DFT results

1. ordered CuGaTe0.5Se1.5 (C2), 300 K: r²SCAN lattice thermal conductivity (a) 7.5 W/(m K), lattice thermal conductivity (b) 6.5 W/(m K), lattice thermal conductivity (c) 7.0 W/(m K)
2. Bi2MnRuO8 (Cmmm), 600 K: r2SCAN+U frequency below which heat is carried in 100 nm grains (50%) 81 cm-1, frequency below which heat is carried in 100 nm grains (90%) 235 cm-1
3. NaCuTe (P4/nmm), electrons: HSE06 with spin–orbit coupling highest power factor over relaxation time (with a coefficient of at least 100 microvolt per K, 300 K) 1.5 ×10¹⁰ W/(m K² s), highest power factor over relaxation time (with a coefficient of at least 100 microvolt per K, 600 K) 4.3 ×10¹⁰ W/(m K² s)
4. C12H24MgO2 (P-1), mobile electrons: r2SCAN with spin–orbit coupling Seebeck coefficient at 900 K (doping 1e+18 per cm³) -757 μV/K, Seebeck coefficient at 900 K (doping 1e+19 per cm³) -558 μV/K, Seebeck coefficient at 900 K (doping 1e+20 per cm³) -360 μV/K, Seebeck coefficient at 900 K (doping 1e+21 per cm³) -160 μV/K
5. Bi2S3 (R-3c): r2SCAN and r2SCAN+rVV10 highest polar longitudinal frequency 275 cm-1
6. Sr3Fe2(SeO3)6 (R-3c), at 300 K: r2SCAN+U lattice thermal conductivity within one 100 nm grain (a) 1.7 W/(m K), lattice thermal conductivity within one 100 nm grain (b) 1.7 W/(m K), lattice thermal conductivity within one 100 nm grain (c) 1.4 W/(m K)
7. La3ReO8 (Cmcm), holes in the valence band: r2SCAN with spin–orbit coupling Seebeck coefficient at 600 K (doping 1e+18 per cm³) 806 μV/K, Seebeck coefficient at 600 K (doping 1e+19 per cm³) 608 μV/K, Seebeck coefficient at 600 K (doping 1e+20 per cm³) 410 μV/K, Seebeck coefficient at 600 K (doping 1e+21 per cm³) 212 μV/K
8. Ba3NiON2 (P4/mmm): r²SCAN energy above hull 4 meV/atom, cohesive energy 4.54 eV/atom, density 5.71 g/cm³